Calculated properties

## MnSi2 (space group P4/mmm), (001) surface, slab: large
DFT-r2SCAN results
r2SCAN-calculated hydrogen adsorption energy ΔE_H: -0.46 eV
r2SCAN-calculated sulfur adsorption energy ΔE_S: -1.73 eV
E<sub>ads</sub>(H) − E<sub>ads</sub>(S) (r2SCAN): 1.27 eV

## Hf4ZrN5 (space group I4/m), (001) surface
RPBE results
remark: on (001), O next to Hf, H to N
RPBE dissociative adsorption energy of H<sub>2</sub>O (adjacent fragments): -0.57 eV

## AsCuTl<sub>2</sub> (space group R3m, rhombohedral)
DFT-r2SCAN results
theoretical density: 8.63 g/cc
energy relative to competing phases: -22 meV/atom
cohesive energy per atom: 2.78 eV atom⁻¹
electronic DOS g(E<sub>F</sub>): 0.21 per eV per atom

## TlIn2I3 (space group Cmcm)
r2SCAN+rVV10 results
theoretical density: 6.12 g/cc
energy relative to competing phases: 4 meV/atom
cohesive energy per atom: 2.59 eV atom⁻¹

## Al<sub>2</sub>CuV (111) surface (space group P4/mmm, tetragonal)
DFT-r2SCAN results
surface energy γ: 1.73 J m⁻²

## C15 Laves phase BaPd<sub>2</sub> (100) surface
DFT-r2SCAN results
work function: 2.74 eV

## HgZnTe2 (space group P-4m2)
DFT-PBEsol results
compression modulus: 46 GPa

## cubic OSZr
DFT-r2SCAN results
G: 58 GPa
modulus of elasticity: 154 GPa

## Ca7ZnV8O16 (space group C2/m)
DFT-r2SCAN results
magnetic moment per atom: 0.00 μB per atom

## Ag<sub>2</sub>PtY<sub>3</sub> (space group P-3m1, trigonal)
DFT-r2SCAN results
E<sub>f</sub>: -0.66 eV atom⁻¹

## GeTe<sub>4</sub>Zn<sub>2</sub> (101) surface (space group I-4, tetragonal)
r2SCAN+rVV10 results
remark: may be polar
surface energy γ: 0.54 J m⁻²

## MgRh<sub>6</sub>SbSi<sub>3</sub> (space group P-6m2, hexagonal)
DFT-r2SCAN results
G: 68 GPa
modulus of elasticity: 184 GPa